First-principles data

WTlOBr4 (C2/m, No. 12) by LDA -> volume 23.4 Å³ per atom
MgY2Rh2 (Immm, No. 71), at p = 3 GPa by MACE-MPA-0 (machine-learned potential) -> lowest optical-branch frequency at the BZ center (negative for an imaginary mode) 98.32 cm⁻¹